First-principles data

Compound & Space group & System & Theory & Remark & Result \\
\hline
SrMo$_{15}$ & Cmmm, No. 65 & intermediate pair configuration & HSE06 & - & density of electronic states g(E) within roughly 0.4 eV on either side of the Fermi level 0.529 states/eV per atom \\
Y$_{2}$Ge$_{5}$ & Pmmn, No. 59 & - & PBEsol & - & ΔE$_{f}$ -0.6 eV atom⁻¹ \\
CsTlO2 & R-3m & - & PBEsol & without LO-TO splitting & top zone-centre optical mode 399 cm-1 \\
PbGe$_{2}$Br$_{6}$ & R$\bar{3}$m, No. 166 & neutral Ge interstitial, 36-atom supercell, referenced to the pure elements & LDA & doubtful: it includes the strain energy of another functional's geometry & E$_{f}$ 2.0 eV \\
Ti$_{2}$Rh$_{3}$ & I4/mmm, No. 139 & - & PBEsol & - & ΔE$_{f}$ -0.7 eV atom⁻¹ \\
Zn$_{2}$SnSiAs$_{4}$ & I$\bar{4}$2m, No. 121 & neutral vacant Si site, calculated in a cell of 32 atoms & HSE06 & - & calculated largest gap near E$_{F}$ 0.355 eV; calculated highest occupied to lowest unoccupied eigenvalue gap 0.000 eV \\
CdGa2SiO6 & P-3m1 & neutral Ga vacancy, 40-atom cell & PBEsol & - & net μ$_{spin}$ per cell 3 Bohr magnetons; largest local spin magnetic moment μ$_{spin}$ 0.760 Bohr magnetons \\
K2Li2ThS4 & C2/m & - & PBEsol & doubtful & effective mass of electrons 0.90 mₑ \\
LiFeC$_{2}$O$_{6}$ & R$\bar{3}$, No. 148 & S substituting for O, sublattice concentration 1/24 & r²SCAN & not the ground state & energy of substitution 3.7 eV \\
RbAlPH & P63mc & (11-20) surface, 7.9 Å film & HSE03 & - & calculated direct band gap 2.376 eV \\
Hf$_{2}$Zr$_{2}$C$_{3}$ (001) surface & P$\bar{1}$, No. 2 & film thickness 16.8 Å & HSE06 & - & density of electronic states g(E) within roughly 0.2 eV on either side of the Fermi level 0.417 states/eV per atom \\
Ba$_{2}$CuGa$_{7}$ & C222, No. 21 & Sn substituting for Ga (site 1 of 5), sublattice concentration 1/21 & HSE06 & - & energy of substitution 0.1 eV \\